Computed values

With PBEsol, we obtain for a substitutional zirconium impurity at the titanium site (ZrTi) (next to 8 Mn) in tetragonal Ti4Mn3Fe in #123 (1 in 16) a substitution energy of 0.77 eV. With rev-vdW-DF2, we obtain for a sheet of ZrTeSe4 in P2/m (2 layers) an ionization potential of 5.85 eV. Calculations on a (110)-oriented surface of tetragonal CoPtCu in #99 (3.8 Å film) with PBEsol yield a specific surface energy of 2.27 J/m2. Calculations on a neutral scandium vacancy (VSc) (site 2 of 2) in monoclinic YSc4In3N8 in #10 (32-atom cell) with PBEsol (remark: doubtful: the moment doesn't fit the electron count, so bands are partly filled on this k-mesh) yield a net μ_spin per cell of 0.828 μB and a largest on-site spin moment of 0.086 μB. Calculations on an isolated sheet of rhombohedral TiSnPtS6 in #146 (4 layers) with r2SCAN+rVV10 yield a hole effective mass mh* harmonically averaged over directions of 3.406 m0. With r2SCAN, we obtain for a substitutional aluminum impurity at the germanium site (AlGe) in monoclinic Hf2Ti2GeSi7 in #5 (1 in 4) a substitution energy of 0.08 eV. Calculations on Sc substituting for Pb (site 2 of 2) in Pb3O4 in Pbam (1 in 12) with r2SCAN+rVV10 (remark: doubtful: it includes the strain energy of another functional's geometry) yield a substitution energy of -4.31 eV. With LDA, we obtain for trigonal RbLiGeF6 in #149 a CBM effective mass of 0.72 m0. With TM, we obtain for Lu substituting for U in USi3 in Pm-3m (1 in 8) a density of electronic states g(E) within roughly 0.4 eV on either side of the Fermi level of 0.738 states/eV per atom. With PBEsol, we obtain for orthorhombic Au2CuAgIn4Te8 in #38 a V/N of 31.9 A^3/atom. With MN12-SX, we obtain for a substitutional sodium impurity at the silver site (Na_{Ag}) in cubic Ag3VTe4 in #215 (1 in 12) a computed largest eigenvalue gap in the neighborhood of the Fermi level of 1.238 eV and a computed HOMO-LUMO energy gap ΔEHL of 1.238 eV. With Stillinger-Weber (force field), we obtain for Cd2Zn4STe2Se3 in Cm a transverse sound velocity vt of the polycrystalline aggregate of 2.442 km s⁻¹ and a Debye temperature from elastic constants of 274.6 K. Calculations on hexagonal Ca3Mg4 in #176 with PBEsol yield a V/N of 29.6 A^3/atom. Calculations on trigonal Pb2CdSe2Te in #164 with HSE06 yield a computed largest eigenvalue gap in the neighborhood of the Fermi level of 0.950 eV and a computed HOMO-LUMO energy gap ΔEHL of 0.950 eV. With TM, we obtain for tetragonal K2TiWN4 in #82 a computed largest eigenvalue gap in the neighborhood of the Fermi level of 2.105 eV and a computed HOMO-LUMO energy gap ΔEHL of 2.105 eV. Calculations on the (11-20) surface of Zr2CS MAX phase in P63/mmc (8.5 Å film) with PET-MAD-S 1.6 (machine-learned potential) yield a specific surface energy of 2.30 J/m2.